{"formula": "amorphous-phase InGaZnO₄", "case": "O atom (bonded to 2 Ga and 1 Zn; 3.06 Å from the defect) at interstitial H (charge -1; as H on metal; nearest metals Zn at 1.7 Å, Zn at 1.7 Å, In at 2.6 Å, Ga at 3.3 Å and Zn at 3.3 Å)", "xc": "HSE06 on r2SCAN geometries", "remark": "such values missed their lab check; a learned potential made the glass; usually not the lowest form at this charge", "oxygen-17 quadrupolar coupling C_Q [MHz]": 5.26}